{"compound": "Te2SeO7", "space_group": "Pmn2_1, No. 31", "method": "HSE06", "calculated min. direct gap [eV]": 4.69}
{"compound": "CdSiP2 (cadmium silicon phosphide)", "space_group": "P-4m2, No. 115", "method": "HSE06", "calculated min. direct gap [eV]": 1.30, "measured": "CdSiP2 (I-42d): smallest direct gap 2.71 eV (300 K, reflectance spectra)"}
{"compound": "TlAgPbAs2S5", "space_group": "P-1", "method": "HSE06", "calculated min. direct gap [eV]": 2.34}
{"compound": "MgCdO2", "space_group": "R-3m", "method": "r2SCANh", "calculated min. direct gap [eV]": 3.37, "mass density [g/cm3]": 6.32, "energy relative to competing phases [meV per atom]": 61}